Computed values

[r2SCAN+rVV10] uncovered (111) face of iridium, band of the rock of CH3 bonded to Pt (mixed with the bend of CH bonded to two C and Pt; 5 modes per cell) at the reacting site after the step Pt(MeCp)Me3 → Pt(MeCp)Me2* + Me*, 1.0 nm² per periodic cell (remark: other bonds also changed, which the equation doesn't show; the product may have lower forms): contribution of the assigned motion to the band = 70 %
[r2SCAN+rVV10] (101) surface of α-cristobalite SiO2 with 4.9 Q³ silanols/nm², band of the skeletal bend at C bonded to O and Ru (mixed with the skeletal bend at Ru bonded to seven C and O; skeletal bend at CH bonded to two C and Ru; the highest in wavenumber of 3 such; 2 modes per cell) at the reacting site before the step O-Ru(C5H5)(CO)2* + H2O → O-Ru(OH)(CO)2* + CpH (earlier: RuCpEt(CO)2 binds at O-H and loses Et as C2H6), 1.6 nm² per periodic cell: contribution of the assigned motion to the band = 35 %
[r2SCAN+rVV10] clean β-Si3N4(0001) surface, band of the rock of CH3 bonded to N (mixed with the antisymmetric deformation of CH3 bonded to N; the highest in wavenumber of 3 such; one mode per cell) at the reacting site after the step SiMe3(NMe2) → SiMe3* + NMe2*, 1.5 nm² per periodic cell (remark: the product may have lower forms): contribution of the assigned motion to the band = 47 %
[r2SCAN+rVV10] wurtzite-phase ZnO(10-10), clean, band of the Hf-Cl stretch of Cl bonded to Hf (mixed with the antisymmetric Zn-O stretch of O bonded to Hf and three Zn; one mode per cell) at the reacting site after the step HfCl4 → HfCl3* + Cl*, 1.3 nm² per periodic cell (remark: the product may have lower forms; less sure, as it couples to atoms that were held): contribution of the assigned motion to the band = 75 %
[r2SCAN+rVV10] hydroxylated m-HfO2(-111) (2.3 terminal OH and 2.3 μ-OH per nm²), band of the skeletal bend at Mo bonded to Cl and four O (mixed with the skeletal bend at Hf bonded to seven O; one mode per cell) at the reacting site before the step O-H* + O-MoO2Cl* → (O)2MoO2* + HCl (earlier: MoO2Cl2 binds at O-H and loses Cl as HCl), 1.3 nm² per periodic cell (remark: other bonds also changed, which the equation doesn't show; less sure, as it couples to atoms that were held): contribution of the assigned motion to the band = 55 %
[r2SCAN+rVV10] hydroxylated α-Al2O3(0001) surface with 15.3 bridging OH groups per nm², band of the bend of CH bonded to two C (mixed with the C-C stretch of CH bonded to two C; the 2nd highest in wavenumber of 9 such; one mode per cell) at the reacting site after the step O-H* + SiPh(OMe)3 → O-SiPh(OMe)2* + MeOH, 1.4 nm² per periodic cell (remark: the product may have lower forms): contribution of the assigned motion to the band = 63 %
[r2SCAN+rVV10] uncovered (0001) face of ruthenium, band of the bend of CH bonded to two C and O (2 modes per cell) at the reacting site after the step AlMe2(OiPr) → AlMe(OiPr)* + Me*, 1.0 nm² per periodic cell (remark: the product may have lower forms): contribution of the assigned motion to the band = 73 %
[r2SCAN+rVV10] bare Si(100), with buckled dimers (p(2×2)), band of the bend of CH bonded to two C and Hf (mixed with the C-C stretch of CH bonded to two C and Hf; the 4th highest in wavenumber of 6 such; 2 modes per cell) at the reacting site after the step HfCp(NMe2)3 → Hf(C5H5)(NMe2)2* + NMe2*, 1.2 nm² cell (remark: the product may have lower forms): contribution of the assigned motion to the band = 48 %
[r2SCAN+rVV10] uncovered (111) face of aluminum, band of the rock of CH3 bonded to Si (mixed with the antisymmetric Si-C stretch of CH3 bonded to Si; the 2nd highest in wavenumber of 3 such; 2 modes per cell) at the reacting site before the step SiMe3* → SiMe2* + Me* (earlier: SiMe3(NMe2) dissociates at its bond to NMe2), 1.1 nm² per periodic cell: contribution of the assigned motion to the band = 68 %
[r2SCAN+rVV10] amorphous InGaZnO4 surface carrying 6.9 × 10¹⁴ OH/cm², band of the torsion of OH bonded to Ga (mixed with the Ga-O stretch of O bonded to two Ga and two Zn; one mode per cell) at the reacting site before the step O-H* + O-ZnEt* → (O)2Zn* + C2H6 (earlier: ZnEt2 binds at O-H and loses Et as C2H6), 1.2 nm² per periodic cell (remark: one small patch, and a learned potential made the glass): contribution of the assigned motion to the band = 53 %
[r2SCAN+rVV10] Si0.5Ge0.5(100)-(2×1), with one H on each dimer atom, band of the antisymmetric deformation of CH3 bonded to C (mixed with the scissor of CH2 bonded to C and N; antisymmetric deformation of CH3 bonded to N; 8 modes per cell) at the reacting site after the step Si-H* + Hf(NEtMe)4 → Si-Hf(NEtMe)3* + HNEtMe, 1.2 nm² cell (remark: one random arrangement of the alloy; the product may have lower forms): contribution of the assigned motion to the band = 56 %
[r2SCAN+rVV10] uncovered (111) face of silver, band of the antisymmetric deformation of CH3 bonded to N (mixed with the antisymmetric deformation of CH3 bonded to Si; the lower in wavenumber of 2 such; 2 modes per cell) at the reacting site after the step SiMe3(NMe2) → SiMe3* + NMe2*, 1.2 nm² per periodic cell (remark: the product may have lower forms): contribution of the assigned motion to the band = 62 %